First-principles data

We ran PET-MAD-S 1.6 (machine-learned potential) on the neutral sulfur self-interstitial (S_i) in tetragonal Cd2ZnSSe2 in I-4m2, #119 (pure-element reservoirs, 30-atom supercell) and found that its ΔEf is 1.27 eV.
We ran SevenNet-0 (machine-learned potential) on a neutral vacant silicon site (Va_Si) (site 1 of 2) in monoclinic GeSi2N4 in Cc, #9 (pure-element reservoirs, 28-atom supercell) and found that its ΔEf is 10.36 eV.